First-principles data

At the r²SCAN level, the Lu-Ni-Ga-Al compound LuNi4Ga2Al (space group #166) ((10-10) plane strained biaxially by -0.5%) shows a unit cell dimension a of 4.045 Å, a c-axis length of 23.21 Å, a crystal density of 8.771 g/cm³, a mean nearest-neighbour distance of 2.421 Å, a minimum distance from Ga to its nearest neighbors of 2.378 Å and a distance from gallium to the furthest atom in its first coordination sphere of 3.126 Å. According to r²SCAN, niobium molybdenum oxide (Nb2MoO8) (space group #35) (at 7.5 GPa) has a unit cell dimension a of 3.734 Å, a unit-cell edge length b of 20.40 Å, a c-axis length of 3.875 Å, a crystal density of 4.609 g/cm³, a mean nearest-neighbour distance of 1.838 Å and a minimum distance from Mo to its nearest neighbors of 1.712 Å.